{"formula": "Ir₂Ga", "sg": "No. 10", "case": "iridium-193 Mössbauer spectra", "xc": "DFT-r2SCAN", "average Mössbauer isomer shift (IS) referenced to iridium metal [mm/s]": -0.57}
{"formula": "V₂Ir₅Pt", "sg": "No. 38", "case": "iridium-193 Mössbauer spectra", "xc": "DFT-r2SCAN", "average Mössbauer isomer shift (IS) referenced to iridium metal [mm/s]": 0.58}
{"formula": "V₅RhIr₄", "sg": "No. 123", "case": "iridium-193 Mössbauer spectra", "xc": "DFT-r2SCAN", "average Mössbauer isomer shift (IS) referenced to iridium metal [mm/s]": 1.33}
{"formula": "MgZr₂Ir₉", "sg": "No. 123", "case": "iridium-193 Mössbauer spectra", "xc": "DFT-r2SCAN", "average Mössbauer isomer shift (IS) referenced to iridium metal [mm/s]": 0.53}
{"formula": "CrRh₃Ir₆", "sg": "No. 11", "case": "iridium-193 Mössbauer spectra", "xc": "DFT-r2SCAN", "average Mössbauer isomer shift (IS) referenced to iridium metal [mm/s]": 0.54}
{"formula": "Hf2TiIr3", "sg": "Immm", "case": "193Ir Mössbauer spectrum", "xc": "DFT-r2SCAN", "average Mössbauer isomer shift (IS) referenced to iridium metal [mm/s]": 1.48}
{"formula": "AgIr₄S₈", "sg": "No. 12", "case": "iridium-193 Mössbauer spectra", "xc": "DFT-r2SCAN", "average Mössbauer isomer shift (IS) referenced to iridium metal [mm/s]": -0.36}
{"formula": "Ta₄Ni₄Ir₅", "sg": "No. 87", "case": "iridium-193 Mössbauer spectra", "xc": "DFT-r2SCAN", "average Mössbauer isomer shift (IS) referenced to iridium metal [mm/s]": 1.01}
{"formula": "La₁₂Co₂Ir₅", "sg": "No. 12", "case": "iridium-193 Mössbauer spectra", "xc": "DFT-r2SCAN", "average Mössbauer isomer shift (IS) referenced to iridium metal [mm/s]": 3.04}
{"formula": "La₂CrIr₃As₄", "sg": "No. 115", "case": "iridium-193 Mössbauer spectra", "xc": "DFT-r2SCAN", "average Mössbauer isomer shift (IS) referenced to iridium metal [mm/s]": -0.22}
{"formula": "Mg₄Ir₇As₆", "sg": "No. 229", "case": "iridium-193 Mössbauer spectra", "xc": "DFT-r2SCAN", "average Mössbauer isomer shift (IS) referenced to iridium metal [mm/s]": -1.02}
{"formula": "La₂RuIr₃Ga₄", "sg": "No. 115", "case": "iridium-193 Mössbauer spectra", "xc": "DFT-r2SCAN", "average Mössbauer isomer shift (IS) referenced to iridium metal [mm/s]": 0.77}